{"formula": "zero-bias MIM junction of FE Hf₀.₅Zr₀.₅O₂(001) (Pca2_1) with Mo(110) on both sides", "case": "8 cation planes thick, ordered alloy, bcc Mo strained to fit the film, abrupt single-domain model, polarization counted from cubic fluorite, with Mo in place of all the outermost cations and 1 O added for each outermost cation at its top interface, at the top electrode", "xc": "PBEsol on r²SCAN+rVV10 geometries", "remark": "the same calculation in r2SCAN+rVV10 missed its lab check; sensitive to spin; includes any change in the interface's bonding", "change in the interfacial barrier E_C − E_F on ferroelectric switching (P away from minus toward the electrode) [eV]": 0.34}